Computed values

r2SCAN+rVV10 predicts that a short-circuited Ru(0001)/Hf₀.₅Zr₀.₅O₂(111)/Ru(0001) capacitor with a polar Pca2_1 film (6 cation planes thick, ordered alloy, hcp Ru strained to fit the film, abrupt single-domain model, polarization counted from cubic fluorite, with La in place of all the outermost cations and 1/2 O removed for each outermost cation at its top interface, polarized toward the top interface, at the interface that the polarization points away from) (remark: not checked against measurements) has an areal density of contacts from the film's O to the electrode's Ru of 11.0 per nm², a shortest length of contacts from the film's O to the electrode's Ru of 1.98 Å, a mean length of contacts from the film's O to the electrode's Ru of 2.18 Å, an areal density of contacts from the film's Zr to the electrode's Ru of 17.7 per nm², a shortest length of contacts from the film's Zr to the electrode's Ru of 2.97 Å and a mean length of contacts from the film's Zr to the electrode's Ru of 3.45 Å.